Simulation summary

zinc blende GaN co-doped with 25% Mg and 25% Sn on the cation sites, stress-free, one quasi-random Ga24Mg12Sn12N48 cell by HSE06 on r2SCAN+rVV10 geometries (remark: this method missed its lab check) => computed electronic band gap (counting any defect levels) 1.7 eV
alpha-quartz GeO2 [P3_121, #152], Al interstitial, in the lowest form on its migration path by HSE06 (remark: a rival form or path lies close; not checked against measurements) => relaxation volume for q = +3, E_F at the VBM -3.3 Å^3, relaxation volume ΔV_rel of the +3 charge state, Fermi energy at the conduction band edge 23.6 Å^3
aqueous conversion of [Ag(C2H4NO2)2]⁻ (distorted T-shaped, singlet, ligand bound by 2 amine N and 1 carboxyl O) to [Ag(C2H4NO2)2]⁻ (seesaw, singlet, ligand bound by 2 amine N and 2 carboxyl O), ligand, in any protonation state: glycinate by r2SCAN-D4/SMD//B3LYP-D4 with no outer waters (remark: not checked against measurements) => standard Gibbs energy change at 25 °C 1.9 kJ mol⁻¹
GaN, S–vacancy defect pair (S_N–Va_N), net spin 0 μB at charge +2 and 1 μB at charge +1 by HISS + one-dimensional multiphonon theory with HSE06 coupling (remark: the pair isn't bound at some charges; from an extrapolated curve; such values missed their lab check badly, and real capture can be far faster) => σ_n (direct multiphonon, 300 K, q = +2) 2.1e-14 cm²
bare monoclinic HfO2(-111), one impact of a neutral 50 eV Ar atom, incident at 75° from the normal, on a line that passes 1.67 Å from Hf 0.9 Å below the top and 1.94 Å from O 0.4 Å below the top, slab at 0 K, depths below the host's highest atom, negative above it by r2SCAN molecular dynamics (remark: one trajectory, not a mean) => projectile KE after 25.9 fs 49.99 eV, projectile KE after 30.1 fs 50.05 eV, projectile KE after 55.3 fs 48.00 eV, projectile KE after 61.4 fs 43.81 eV, projectile KE after 77.2 fs 46.49 eV, projectile KE after 107.4 fs 47.19 eV
otherwise H-covered cubic SiC(001)-2×1 (3C polytype), reaction PH2* → PH* + H* (decomposition of an adsorbed fragment; the group's H moves to a surface Si atom that is bonded to its site) at the two atoms of one dimer (Si-PH2 and bare Si), 1.52 nm² cell by transition-state theory on r2SCAN+rVV10 (remark: this method missed its lab check on barriers; the reference surface relaxed to a lower form) => log₁₀ of the first-order rate constant for barrier crossing at 1100 °C, in s⁻¹ 9.5, log₁₀ of the first-order rate constant for barrier crossing at 1350 °C, in s⁻¹ 10.0, log₁₀ of the first-order rate constant for barrier crossing at 1600 °C, in s⁻¹ 10.5
gaseous InMe2(iBu), name: isobutyldimethylindium by binary-encounter-Bethe (BEB) theory on G0W0 levels//ωB97X-D3(BJ) (remark: this method missed its lab check) => peak value of the total electron ionisation cross-section Q_ion 23.5 Å²
amorphous oxide of In and Ga in the atomic ratio 1:2, O atom (bonded to 1 In and 2 Ga; 2.97 Å from the defect) at an O vacancy holding two H (charge 0; as two H on metals; the missing O was bonded to 2 In and 1 Ga; nearest metals Ga at 1.9 Å, Ga at 2.7 Å, In at 2.9 Å, Ga at 3.2 Å and In at 3.3 Å) by LAK on r2SCAN geometries (remark: such values missed their lab check; a learned potential made the glass) => ¹⁷O quadrupolar coupling constant C_Q 3.82 MHz
second transition state in the aqueous cleavage of the Ge-N bond of GeF3-NHGe(OH)3 (a cluster model of the oxidised surface of a nitride of Ge) by H2O2 (keeping its O-O bond), 3 further explicit waters, etchant at 1 mol/L, associative path; at this point: H transfer by ωB97M-V/SMD//B3LYP-D4 => Wiberg bond order between the central Ge and the leaving N 0.81, IAO charge on the central Ge atom 1.83 e, leaving-nitrogen IAO charge -1.09 e
bond-breaking step that turns adsorbed CH3CH(CH3)N into adsorbed CH3CH(CH2)N plus hydrogen adatom on Co/Si-terminated CoSi2(110) by optB88-vdW//rev-vdW-DF2 (remark: not checked against measurements) => reaction energy for separately adsorbed reactants and products 0.52 eV
ZrSiO4 [I4_1/amd, #141], La-on-Zr substitution, charge 0, spin 1/2, about C1 symmetry, nucleus: O with 1 Si at 1.65 Å and 1 Zr at 2.11 Å, with the most spin by DD-PBE0 on HSE06 geometries (remark: the defect's images may have set the spin's place) => isotropic ¹⁷O HFCC -56.8 MHz, axial component of the ¹⁷O hyperfine tensor, (A∥ − A_iso)/2 -91.7 MHz, ¹⁷O nuclear quadrupole coupling e²Qq/h -9.33 MHz, site spin magnetisation (Voronoi-cell integration) 0.561 electrons
zinc-blende GaSb [F-43m], vacancy of Sb next to interstitial H, charge +2, C3v symmetry, local vibrational mode: the 2nd highest of 2, a bend or wag of H across its bond to Ga, 2-fold degenerate by RPBE at r2SCAN's lattice => harmonic wavenumber for a supercell of 64 lattice sites with single-k-point sampling 437 cm^-1
ZnSe, Ge-on-Se substitution by HSE06 (remark: a charge may not be stable; the host's gap may be too narrow) => trap level E_t − E_v (+4/+2) 0.22 eV, trap depth E_c − E_t (+4/+2) 2.20 eV
the product complex of the gas-phase reaction Ru(C2H5)Cp(CO)2 + Si(OH)3(Si(OH)3) → Ru(Si(OH)3)(C2H5)(CO)2 + Si(OH)3(cyclo[CHCHCHCHCH]), singlet; second reactant: a molecular model of an oxygen vacancy, which is an Si-Si bond; surface modeled: silica by ωB97M-V//ωB97X-D3(BJ) (remark: not checked against measurements) => enthalpy relative to the separated reactants at 298 K -40.6 kJ mol⁻¹
unmodified rhodium (111), ordered monolayer of the alcohol C18H38O (R-OH → RO* + ½ H2, R = octadecyl), 4.6 molecules per nm², 2 per cell by rev-vdW-DF2 (remark: this kind of calculation missed its lab check) => monolayer height, measured from the uncoated surface's highest atom to the molecules' highest atom with H omitted 19.9 Å
amorphous In-Ga oxide (In:Ga = 1:1), Ga atom (bonded to 5 O at 1.89 to 1.98 Å), defect-free, quenched sample 7 by LAK on r2SCAN geometries (remark: such values missed their lab check; a learned potential made the glass) => NQCC C_Q for Ga-71 23.9 MHz
ordered Hf0.5Zr0.5O2 [Pc, #7], Al–N defect pair (Al_Hf–N_O), polar orthorhombic phase, Hf and Zr in alternate (001) planes, charge +3, spin 1/2, on the O site with 2 Hf and 1 Zr at a mean 2.11 Å, about C1 symmetry, nucleus: Hf with 7 O at 2.08 to 2.28 Å, 3.03 Å from the atom with the most spin by r2SCAN on HSE06 geometries => site spin magnetisation (Voronoi-cell integration) 0.002 electrons
Si–Si bond of the Si cluster SiH2(OH)–SiH3 oxidized by aqueous CH3C(O)OOH in the presence of HF, 3 further explicit waters, etchant at 1 mol/L, its parts already together, multistep oxidation by ωB97M-V/C-PCM//B3LYP-D4 (remark: this method missed its lab check; the change with temperature is unreliable) => common logarithm of the transition-state theory (TST) rate per bond per second with 1 molar pre-associated etchant at 80 °C -2.1
H at an interstitial site in amorphous In-W-Zn oxide (In:W:Zn = 3:1:2 at. ratio), 155-atom sample no. 6, Fermi level at the conduction band minimum, against ½H2 by HSE06 (relaxed in HSE06) (remark: a learned potential made the glass; the activation energy is too high, to judge by measurements on In-Ga-Zn oxides) => E_f + E_m (lowest formation energy, long-range migration barrier), q = +1 0.67 eV
hexagonal La2O3, Cr-on-La substitution, charge 0, spin 3/2, about Cs symmetry, nucleus: Cr with 4 O at 1.86 to 1.94 Å, part of the defect and with the most spin by HSE06 => site spin magnetisation (Voronoi-cell integration) 2.792 electrons, integrated s spin density inside the atomic PAW sphere 0.023 electrons, l = 1 component of the spin population in the atom's PAW sphere 0.025 electrons, d-projected spin magnetization within the atom's PAW sphere 2.725 electrons
CH3 adsorbed on the Al-terminated Al3Ta(110) surface pre-covered by 7.2 Br nm⁻², 1.4 nm² cell by rev-vdW-DF2 (remark: this method missed its lab check on clean surfaces; the surface itself rearranges; the layer rearranges into a lower form than its reference; may include a further rebuilding of the surface) => chemisorption or physisorption energy (negative if bound) -1.80 eV, adsorption energy relative to that on the clean surface (positive = destabilized) 0.33 eV
monoclinic ZrO2 [P2_1/c, #14], F–Y defect pair (F_O–Y_Zr), charge +1, spin 1/2, on the O site with 3 Zr at a mean 2.09 Å, about C1 symmetry, nucleus: F with 2 Zr at 2.13 to 2.29 Å and 1 Y at 2.23 Å, part of the defect, 2.82 Å from the atom with the most spin by r2SCAN on HSE06 geometries => site spin magnetisation (Voronoi-cell integration) 0.002 electrons
gaseous BCl2(O2CH), name: dichloro(formato)borane by binary-encounter-Bethe (BEB) theory on Hartree-Fock orbitals with an ωB97M-V threshold (remark: this method missed its lab check) => peak value of the total electron ionisation cross-section Q_ion 11.4 Å²
c-In2O3, N–Zn defect pair (N_O–Zn_In), in its lowest form at each charge by HSE06 (remark: not checked against measurements) => trap level E_t − E_v (+4/+3) 0.86 eV
GaAs, O–vacancy defect pair (O_As–Va_Ga), net spin 1 μB at charge -1 and 0 μB at charge -2 by HSE06 + one-dimensional multiphonon theory (remark: other routes probably dominate; such values missed their lab check badly, and real capture can be far faster) => σ_n (direct multiphonon, 300 K, q = -1) 5.3e-22 cm², σ_n (direct multiphonon, 450 K, q = -1) 1.2e-20 cm², C_n (300 K, direct multiphonon capture, defect charge q = -1 before capture) 2.5e-14 cm³/s, apparent activation energy for thermally activated electron capture, from σ_n(T) near 300 K, capture at charge -1 0.23 eV
Ni3Sn4 [C2/m, #12], Ni3Sn4-type structure, axes b < c < a, β = 105°, in tension along [001], other stresses relaxed by r2SCAN => Ni-Sn bond length (most elongated bond of this type) under a tensile strain of 0% 2.662 Å, Ni-Sn bond length (most elongated bond of this type) under a tensile strain of 1% 2.692 Å, Ni-Sn bond length (most elongated bond of this type) under a tensile strain of 2.5% 2.740 Å, Ni-Sn bond length (most elongated bond of this type) under a tensile strain of 5% 2.822 Å, Ni-Sn bond length (most elongated bond of this type) under a tensile strain of 7.5% 2.932 Å, Ni-Sn bond length (most elongated bond of this type) under a tensile strain of 8.8% 3.002 Å
amorphous multicomponent oxide with In, Ga and Zn cations in a mole ratio of 2:1:1, Ga atom (bonded to 5 O; 3.91 Å from the defect) at an O vacancy holding one H (charge +1; as H on metal; the missing O was bonded to 3 In and 1 Zn; nearest metals In at 2.0 Å, Zn at 2.0 Å, In at 2.3 Å, In at 2.4 Å and Ga at 3.2 Å) by r2SCAN (remark: not checked against measurements; a learned potential made the glass; without the cell's charged background, about 0.2 eV higher per unit of positive charge; with the core hole its sign may differ) => initial-state gallium 1s core-electron binding energy minus its mean value in the film without defects 0.01 eV, ΔE_B(Ga 1s, initial state) with respect to the same site in the defect-free cell 0.26 eV
interstitial H near the interface of orthorhombic HfO2(100) on amorphous SiO2, 6.1 Å into the orthorhombic HfO2 from interface 2, bonded to 1 O at charge +1, bonded to 2 Hf at charge -1, Fermi level at the VBM of orthorhombic HfO2, against H2 molecules by HSE06 (remark: one site in one model; not checked against measurements) => formation energy of the -1 charge state 5.18 eV
OH-terminated amorphous SiO2 (4.1 OH nm⁻²), loss peak (mostly the O-H stretch of hydrogen-bonded OH bonded to Si) in the infrared difference spectrum (after less before, reacting groups only, field normal to the surface, 20 cm-1 line width) of the step O-H* + O-Si(nPr)Cl2* → (O)2Si(nPr)Cl* + HCl (earlier: Si(nPr)Cl3 binds at O-H and loses Cl as HCl), 1.5 nm² cell by r2SCAN+rVV10 (remark: such values missed their lab check in r2SCAN+rVV10; one small patch, and a learned potential made the glass; the product may have lower forms) => vibrational frequency in the harmonic approximation 3729 cm^-1
dissociation of Si3H8* into SiH3SiH2* and SiH3* on the Si-terminated Mo3Si(110) slab precovered by PF3 at 3.7 per nm², 1.35 nm² cell by RPBE//rev-vdW-DF2 (remark: the layer rearranges into a higher form than its reference, and a lower one may exist) => activation energy of the reverse reaction from the separately adsorbed products 1.84 eV, TS energy vs. gas-phase reactant 1.76 eV, transition-state destabilisation relative to the clean surface, both energies referenced to the gas (positive = less stable) 2.31 eV
Ag [Fm-3m, #225], vacancy-assisted Al migration, on Ag's site, paired with a vacancy of Ag by PBEsol on r2SCAN geometries (remark: not checked against measurements) => migration barrier in all three dimensions 0.58 eV, peak energy of the highest impurity–vacancy exchange step, measured from the most strongly bound impurity–vacancy pair 0.56 eV, solute–vacancy binding energy (positive = attractive) -0.05 eV
amorphous oxide of Ga and Zn in the atomic ratio 1:1, Zn atom (bonded to 4 O at 1.94 to 2.01 Å) (the higher in coupling of 2 such), defect-free, quenched sample 8 by LAK on r2SCAN geometries (remark: such values missed their lab check; a learned potential made the glass) => QCC C_Q for Zn-67 -8.4 MHz